First-principles data

According to DFT-r2SCAN, AlPtTi2 (Immm) has a field gradient Vzz (Pt) of -21.0 ×10²¹ V/m² and a field gradient's asymmetry (Pt) of 0.92.
According to r2SCAN+rVV10 shifted to the HSE06 gap, Rb8I4Br3 (C2/m) has a refractive index at long wavelengths of 1.88, an electronic permittivity of 3.53, a refractive index at 589 nm of 1.45, a birefringence at long wavelengths of 0.047, a birefringence at 589 nm of 0.201 and an onset of direct absorption at 1 per μm of 0.82 eV.
According to HSE06 with spin–orbit coupling, hole carriers in β-barium hydroxide has a Seebeck coefficient at 300 K (doping 1e+21 per cm³) of 99 μV/K.
According to r2SCAN+rVV10, Ba6GeP2 (C2/m) has a computed least direct gap of 0.52 eV.
At the r2SCAN with HSE06 band edges level, Fe_Zn in ilmenite-type zinc metatitanate (R-3) (remark: further charges may be stable) shows a transition level below conduction band (0/-1) of 0.58 eV.
At the r2SCAN with spin–orbit coupling level, Rh4Ni3V2 (C2/m) shows an orbital moments (spins along [0.55 0 1], V) of -0.006 μB.
At the DFT-r2SCAN level, Y3Ir2Ga7 (Cmmm) shows a field gradient Vzz (Ir) of -12.2 ×10²¹ V/m², a field gradient's asymmetry (Ir) of 0.44, a quadrupole coupling size (Ir) of 240 MHz and a highest NQR line (Ir) of 124 MHz.
According to DFT-r2SCAN, Ba3Au2Al2 (Immm) has a field gradient Vzz (Au) of -32.5 ×10²¹ V/m², a field gradient's asymmetry (Au) of 0.38, a quadrupole coupling size (Au) of 429 MHz and a highest NQR line (Au) of 220 MHz.
At the r2SCAN+U level, Fe4DyBaO7 (P1) shows a rms displacement at 298 K (Fe, a) of 0.107 Å, a rms displacement at 298 K (Fe, b) of 0.100 Å, a rms displacement at 298 K (Fe, c) of 0.100 Å, a rms displacement at 298 K (O, a) of 0.112 Å, a rms displacement at 298 K (O, b) of 0.111 Å and a rms displacement at 298 K (O, c) of 0.107 Å.
According to r2SCAN+U with HSE06's shift, amorphous 56.5HfO2·25.9SiO2·12.4Al2O3·5.3La2O3 (remark: a learned potential made the glass) has a computed Tauc gap of 5.859 eV and a refractive index at 633 nm of 1.877.
At the r2SCAN+rVV10 level, Pnma NdGaO3(100) on F-43m SiC(110) shows an interface dipole of -1.59 eV.
At the DFT-r2SCAN level, Al2GaAuCa (I4mm) shows a field gradient Vzz (Au) of -16.2 ×10²¹ V/m² and a field gradient's asymmetry (Au) of 0.00.